Computed values

At the r2SCAN molecular dynamics level, the recoil ejection of Cl from the surface of H-passivated Si(111) (initially one H per top-layer Si) with HCl added at a coverage of 0.9 nm⁻² (4.902 eV Cl recoil perpendicular to and away from the surface, site 0.15 Å below the outermost atom, 1 Cl–Si surface bond, cell area 1.15 nm², 0 K, one run) shows a sphere-integrated magnetic moment on the Cl after 10.28 fs of 0.00 μ_B, a sphere-integrated magnetic moment on the Cl after 22.81 fs of 0.00 μ_B, a sphere-integrated magnetic moment on the Cl after 38.21 fs of 0.00 μ_B, a sphere-integrated magnetic moment on the Cl after 55.81 fs of 0.36 μ_B and a sphere-integrated magnetic moment on the Cl after 80.01 fs of 0.43 μ_B.
At the r2SCAN molecular dynamics level, the recoil ejection of Cl from the surface of initially clean Ru(0001) surface with Cl at a coverage of 11.9 × 10¹⁴ cm⁻² (one trajectory with 2.976 eV imparted along the outward normal to the topmost atom, Cl, held to the surface by 1 Cl-Ru bond, 0.76 nm² surface cell at 0 K) shows a sphere-integrated magnetic moment on the Cl after 14.65 fs of 0.00 μ_B, a sphere-integrated magnetic moment on the Cl after 28.03 fs of 0.00 μ_B, a sphere-integrated magnetic moment on the Cl after 47.21 fs of 0.00 μ_B, a sphere-integrated magnetic moment on the Cl after 71.15 fs of 0.28 μ_B and a sphere-integrated magnetic moment on the Cl after 97.94 fs of 0.38 μ_B.
According to r2SCAN molecular dynamics, the recoil ejection of Cl from the surface of Cl-covered Si₀.₅Ge₀.₅(100)(2×1) (two Cl per dimer, one on each atom) (5.278 eV Cl recoil perpendicular to and away from the surface, site 0.11 Å below the outermost atom, 1 Cl–Si surface bond, cell area 1.22 nm², 0 K, one run) has a sphere-integrated magnetic moment on the Cl after 10.02 fs of 0.00 μ_B, a sphere-integrated magnetic moment on the Cl after 22.23 fs of 0.00 μ_B, a sphere-integrated magnetic moment on the Cl after 37.58 fs of 0.00 μ_B, a sphere-integrated magnetic moment on the Cl after 58.19 fs of 0.39 μ_B and a sphere-integrated magnetic moment on the Cl after 82.04 fs of 0.51 μ_B.